DFT results

- CrAu4 [I4/m], ↑↑ spin arrangement: OFR2 total magnetic moment per atom 0.77 μB/atom
- NbNi2Al [P4/mmm], on the lattice of NbPd2Al: r2SCAN elastic Debye temperature θ_D 373.4 K [expt.: unstrained NbNi2Al (Heusler, Fm-3m): Debye temperature = 280 K]
- VWRh10 [Imm2]: HSE06 N(E) within ~0.4 eV of E_F 0.779 states/eV per atom
- PbHg2ZnTe4 [R3m]: optPBE-vdW (remark: doubtful: it includes the strain energy of another functional's geometry) formation energy from the elements -0.12 eV per atom
- Hf2OCl5 [I4/mmm]: WC formation energy from the elements -2.17 eV per atom
- Cu3N [Pm-3m]: B3LYP theoretical E_g 1.73 eV [expt.: optical gap = 1.92 eV (anti-ReO3, UV-vis absorption)]
- UBi2O6 [P-3m1], +1% equibiaxial strain in (0001): PBEsol+SOC effective mass of electrons 7.53 m_0
- Hg3S2Se [P63mc], +3% equibiaxial strain in (0001): r2SCAN perpendicular strain ε_⊥ along the (0001) normal -2.624 %
- M'-LuTaO4 [P2/c], +1.5% biaxial strain in the (010) plane: r2SCAN effective mass of electrons 2.03 m_0
- Sn4S6SeTe [R3m]: PBEsol formation energy from the elements -0.38 eV per atom
- NiMn2TiO6 [R3]: optB88-vdW (remark: doubtful: it includes the strain energy of another functional's geometry) formation energy from the elements -2.25 eV per atom
- Ba3Sc4O9 [R-3], -2% equibiaxial strain in (0001): HSE06 (remark: doubtful: the cell's symmetry or starting geometry may have kept it from a lower structure) theoretical E_g 5.02 eV
- Nb4InSnC2 [P-6m2]: r2SCAN N(E) within ~0.2 eV of E_F 0.464 states/eV per atom, G_VRH 89.78 GPa, isotropic Young's modulus in the Voigt–Reuss–Hill (VRH) scheme 228.1 GPa, elastic modulus C11 269.9 GPa, elastic modulus C12 92.99 GPa, elastic modulus C13 125.1 GPa
- SrAg2Se2 [C2/c]: PBEsol (remark: doubtful: it relaxed to a cell whose proportions differ from the given one's by over 8%) effective mass of electrons 0.16 m_0
- distorted-rutile NbO2 [I41/a], at 3 GPa: PBEsol theoretical E_g 0.42 eV [expt.: NbO2 (I41/a) at ambient pressure: band gap = 0.88 eV]
- Rh7Cd [Fm-3m]: AM05 formation energy from the elements 0.06 eV per atom